rhombohedral MgLa2HfO6 [R-3, no. 148], (11-20)-oriented surface, 11.4 Å film
functional: HISS
remark: doubtful: it includes the strain energy of another functional's geometry
γ_surf: 1.2 J/m²

NiAgZn4 [C2/m], (100) surface, 17.2 Å film
functional: r2SCAN+rVV10
γ_surf: 1.2 J/m²

Fe5Co4 [I4/mmm], (110) surface, 11.9 Å film
functional: r²SCAN
γ_surf: 2.6 J/m²

fcc Au, (10-11)-oriented surface, 12.1 Å film
functional: HSE06
remark: doubtful: it includes the strain energy of another functional's geometry
γ_surf: 0.8 J/m²
experiment: Au (Fm-3m): mean surface energy 1.4 J/m² (solid-vapor)

RbNaO [P4/nmm], (100) surface, 8.1 Å film
functional: PET-MAD-S 1.6 (machine-learned potential)
γ_surf: 0.4 J/m²

tetragonal FeBi2 [I4/mcm, no. 140], (101)-oriented surface, 4.4 Å film
functional: PET-OMat-S (machine-learned potential)
γ_surf: 0.4 J/m²

tetragonal AlBN2 [P-4m2, no. 115], (100)-oriented surface, 4.2 Å film
functional: LDA
remark: doubtful: it includes the strain energy of another functional's geometry
γ_surf: 3.0 J/m²

orthorhombic YAlN2 [Pna2_1, no. 33], (010)-oriented surface, 7.0 Å film
functional: r2SCAN+D3(BJ)-ATM
γ_surf: 1.7 J/m²

monoclinic CoNi2Sn4 [C2/m, no. 12], (110)-oriented surface, 3.8 Å film
functional: MACE-MPA-0 (machine-learned potential)
γ_surf: 1.0 J/m²

tetragonal FePt4 [I4/m, no. 87], (110)-oriented surface, 13.0 Å film
functional: HSE06
remark: doubtful: it includes the strain energy of another functional's geometry
γ_surf: 2.1 J/m²

cubic MoPd12 [Im-3, no. 204], (001)-oriented surface, 7.3 Å film
functional: r²SCAN
γ_surf: 1.8 J/m²

tetragonal RhPdBi4 [P4/mmm, no. 123], (101)-oriented surface, 7.7 Å film
functional: r2SCAN+SOC
remark: doubtful: it includes the strain energy of another functional's geometry
γ_surf: 0.4 J/m²

rhombohedral Co4Pd [R-3m, no. 166], (11-20)-oriented surface, 5.1 Å film
functional: HSE06
remark: doubtful: it includes the strain energy of another functional's geometry
γ_surf: 1.7 J/m²

hexagonal KTe [P6_3/mmc, no. 194], (11-20)-oriented surface, 8.3 Å film
functional: PET-OMat-S (machine-learned potential)
γ_surf: 0.2 J/m²

GaAl2B2N5 [Imm2], (010) surface, 21.4 Å film
functional: HSE06
γ_surf: 3.0 J/m²

monoclinic Ba2SrIn2As4 [C2/m, no. 12], (010)-oriented surface, 4.3 Å film
functional: LDA
remark: doubtful: it includes the strain energy of another functional's geometry
γ_surf: 0.8 J/m²